Simulation summary

| crystal | case | theory | remark | core-level F 1s binding energy (from the vacuum level of the adsorbate-free surface, calibrated to one measured line) [eV] |
|---|---|---|---|---|
| clean monoclinic HfO₂(001) slab | F atom (bonded to Xe) of intact adsorbed XeF2, 0.95 nm⁻² coverage | PBEsol ΔSCF on r2SCAN+rVV10 geometries | its lab check passed, but had no case like this; the surface is metastable, as it has a lower form; at best metastable, as a reacted form is lower; less sure, as electrons probably drifted into a level that the hole pulls down | 690.44 |